| Crystal | System | Theory | Remark | Binding-energy shift of the Cd 3d photoemission peak from its position in the defect-free material [eV] |
|---|---|---|---|---|
| CdTe | In-As pair (InCd–AsTe), charge 0, atom: Cd with 1 As at 2.62 Å and 3 Te at 2.87 to 2.88 Å, 2.6 Å from the defect | PBEsol ΔSCF on r2SCAN geometries | such values missed their lab check, which had only other elements | -0.20 |